RPBE on r²SCAN geometries gives V substituting for W in amorphous Ta40W35Si25 (mean value over the sites sampled) (remark: not checked against measurements; a learned potential made the glass; only 2 sites gave a value; sites were chosen for an easy hop of the host's atom) a solute–vacancy binding energy for an adjacent W vacancy (positive = attraction) of 0.04 eV.
DFT-r2SCAN gives Pt_W in a-Ru46W28N26 (mean value over the sites sampled) (remark: not checked against measurements; a learned potential made the glass; only 2 sites gave a value; sites were chosen for an easy hop of the host's atom) a solute–vacancy binding energy for an adjacent W vacancy (positive = attraction) of -0.10 eV, a vacancy exchange barrier with a neighboring W vacancy of 1.17 eV and an excess activation energy of vacancy-mediated hopping over W's own (hop barrier difference less vacancy binding) of -0.03 eV.
PBEsol on r²SCAN geometries predicts that Zr_W in a-WSi2 (mean value over the sites sampled) (remark: not checked against measurements; a learned potential made the glass; only 2 sites gave a value; sites were chosen for an easy hop of the host's atom) has a solute–vacancy binding energy for an adjacent W vacancy (positive = attraction) of -0.08 eV.